Computed values

Compound, Space group, System, Theory, Result
Mo₂Ru₃, I4/mmm, -, DFT-r2SCAN, "density of states within about 0.2 eV of the Fermi level 1.110 states/eV per atom; Drude plasma energy (mean over directions) 4.265 eV; Drude plasma energy (in the basal plane) 4.410 eV; Drude plasma energy (along c) 3.959 eV; resistivity times mean free path, ρλ (mean over directions) 9.486 10⁻¹⁶ Ω m²; resistivity times mean free path, ρλ (in the basal plane) 8.829 10⁻¹⁶ Ω m²"
LaFeGe₃, I4mm, "(001) biaxial strain, ε∥ = -2.25%, ε⊥ = 0", DFT-HSE06, "density of states within about 0.2 eV of the Fermi level 0.312 states/eV per atom; energy relative to the unstrained cell 16.06 meV/atom; mean in-plane stress, positive in tension -6.454 GPa"
HfMoP, P6̄2m, lattice fixed to that of HfTiP, revTPSS, density of states within about 0.2 eV of the Fermi level 0.438 states/eV per atom
ScPtIn, P6̄2m, -, r²SCAN+SOC, density of states within about 0.2 eV of the Fermi level 0.596 states/eV per atom
Ag₄NiZn₃, P4/mmm, -, DFT-HSE06, density of states within about 0.2 eV of the Fermi level 0.291 states/eV per atom
W2B, I4/mcm, "+1.5% biaxial strain in the (110) plane, other dimensions held", optB88-vdW, density of states within about 0.2 eV of the Fermi level 0.586 states/eV per atom
TiSnS₂Se₂, Pm, external pressure of 4 GPa, TM, density of states within about 0.2 eV of the Fermi level 0.229 states/eV per atom
Ga₃AsBi₂, P3m1, -, DFT (LDA), density of states within about 0.2 eV of the Fermi level 0.118 states/eV per atom
In₃Al₂N₄As, R3m, -1% (101̄0) biaxial strain, DFT-r2SCAN, "density of states within about 0.2 eV of the Fermi level 0.049 states/eV per atom; energy relative to the unstrained cell 2.258 meV/atom; mean in-plane stress, positive in tension -2.286 GPa"
CuPtAl₂, Cmmm, -, WC, density of states within about 0.2 eV of the Fermi level 0.248 states/eV per atom
Nb₃CrC₄, Pm3̄m, "(001) biaxial strain, ε∥ = +2%, ε⊥ = 0", AM05, "density of states within about 0.2 eV of the Fermi level 0.367 states/eV per atom; spin polarisation near the Fermi level 1.70 %; largest spin moment on one atom 2.118 μB; energy relative to the unstrained cell 19.82 meV/atom; mean in-plane stress, positive in tension 14.29 GPa"
Hg₄CdS₃Se₂, I4mm, -, DFT-HSE06, density of states within about 0.2 eV of the Fermi level 0.256 states/eV per atom